crystal & system & functional & remark & result \\
\hline
hydroxylated (-111) face of monoclinic-phase ZrO$_{2}$ bearing 4.5 bridging OH groups per square nanometer & surface Zr atom (bonded to 8 O; 1.9 Å below the adsorbate-free surface's top heavy atom) beside intact adsorbed SiMe3(OEt), adsorbed at a surface density of 0.75 × 10¹⁴ per cm² & PBEsol ΔSCF on r2SCAN+rVV10 geometries & its lab check passed, but had no case like this; a bond of the surface opens; less sure for a transition metal in a compound & ΔE$_{B}$(Zr 3d5/2) relative to the substrate line 0.14 eV \\
clean Ge(100)-p(2×2) surface with asymmetric dimers & Zr atom (in C6H18N3Zr; bonded to 3 N, and to 2 Ge of the surface) of the adsorbed product of the step Zr(NMe2)4 → Zr(NMe2)3* + NMe2*, adsorbed at a surface density of 0.78 × 10¹⁴ per cm² & PBEsol ΔSCF on r2SCAN+rVV10 geometries & not checked against measurements; the product may have lower forms; less sure, as electrons probably drifted into a level that the hole pulls down; less sure for a transition metal in a compound & Zr 3d5/2 XPS binding-energy shift relative to Zr bonded to 4 N in gas-phase tetrakis(dimethylamino)zirconium 0.12 eV \\
amorphous InGaZnO4 with 6.9 OH per nm² & Zr atom (in C6H16N2Zr; bonded to 2 N, and to 2 O of the surface) of the adsorbed product of the step O-H* + O-Zr(NEtMe)3* → (O)2Zr(NEtMe)2* + HNEtMe (earlier: Zr(NEtMe)4 binds at O-H and loses NEtMe as HNEtMe), coverage 0.86 per nm² & HSE06 ΔSCF on r2SCAN+rVV10 geometries & not checked against measurements; one small patch, and a learned potential made the glass; the surface is metastable, as it has a lower form; the product may have lower forms; less sure for a transition metal in a compound & core-level Zr 3d5/2 binding-energy shift (relative to Zr bonded to 4 N in gaseous Zr(NEtMe)4) 0.11 eV \\
bare GaAs(110) & Zr atom (bonded to 3 N and 5 C, and to As of the surface) of intact adsorbed ZrCp(NMe2)3, coverage 0.74 per nm² & HSE06 ΔSCF on r2SCAN+rVV10 geometries & not checked against measurements; less sure for a transition metal in a compound & shift in Zr 3d5/2 binding energy from Zr bonded to 3 N and 5 C in gas-phase ZrCp(NMe2)3 0.37 eV \\
pristine am-Al$_{2}$O$_{3}$ surface & Zr atom (in Cl3Zr; bonded to 3 Cl, and to 2 O of the surface) of reacted ZrCl4 (split into Cl3Zr (on Al and O) and Cl (on Al)), adsorbed at a surface density of 0.90 × 10¹⁴ per cm² & PBEsol ΔSCF on r2SCAN+rVV10 geometries & not checked against measurements; one small patch, and a learned potential made the glass; other products may be lower; less sure for a transition metal in a compound & ΔE$_{B}$(Zr 3d5/2) relative to Zr bound to 4 Cl in ZrCl$_{4}$(g) -0.70 eV \\